crystal, symmetry, method, result
CdMoO2(PO4), P2_1/c, r2SCAN+U, "effective mass of holes along c* 18 mₑ; mh* along a 39 mₑ; m*h,b 48 mₑ"
SrCdIn2Cl6, P4mm, r2SCAN+rVV10, hole effective mass in the ab plane 1.4 mₑ; hole effective mass along [001] 7.7 mₑ
Li2FeF6, P4_2/mnm, r2SCAN+U, hole effective mass in the ab plane 18 mₑ
K2CuIBr6, I4/mmm, r2SCAN+rVV10, hole effective mass in the ab plane 0.094 mₑ; hole effective mass along [001] 0.56 mₑ
KCuPdF6, P2, r²SCAN, mh* along a 6.7 mₑ
LaIr2O6, P-31m, r²SCAN, hole effective mass in the ab plane 2.6 mₑ; hole effective mass along [001] 8.1 mₑ
GeO2, Pbcn, r²SCAN, "m*h,b 1.1 mₑ; mh* along a 7.7 mₑ; hole effective mass along [001] 9.9 mₑ"
Rb2TbSbTe4, P2/m, r2SCAN+rVV10, "mh* along a 0.36 mₑ; m*h,b 1.3 mₑ; effective mass of holes along c* 19 mₑ"
MgScVS4, Imma, r²SCAN, "mh* along a 9.8 mₑ; hole effective mass along [001] 15 mₑ; m*h,b 18 mₑ"
ordered GeTe0.25Se0.75, R3m, r2SCAN+rVV10, hole effective mass in the ab plane 0.55 mₑ; hole effective mass along [001] 0.36 mₑ
CaSn(PO4)2, C2/c, r²SCAN, "effective mass of holes at 26° to the ab-plane normal 1.6 mₑ; m*h,b 1.9 mₑ; effective mass of holes in a direction inclined at 7° to [10−1] 8.1 mₑ"
WMo2Te4Se2, P-6m2, r2SCAN+rVV10, hole effective mass in the ab plane 0.86 mₑ; hole effective mass along [001] 28 mₑ
Cs2Li2HfS4, C2/m, r²SCAN, "m*h,b 0.52 mₑ; mh* along a 1.3 mₑ; effective mass of holes along c* 9.1 mₑ"
GeTe2F12, Pnnm, r²SCAN, "m*h,b 2.0 mₑ; hole effective mass along [001] 4.5 mₑ; mh* along a 5.5 mₑ"
LaMg3As3, Pnma, r²SCAN, "mh* along a 0.24 mₑ; hole effective mass along [001] 1.1 mₑ; m*h,b 2.6 mₑ"
C12H12N2O8U, P-1, r2SCAN+rVV10, effective mass of holes in a direction inclined at 8° to [111] 3.2 mₑ; hole band mass in a direction inclined at 3° to [100] 4.5 mₑ; effective mass of holes in a direction inclined at 17° to [01−1] 22 mₑ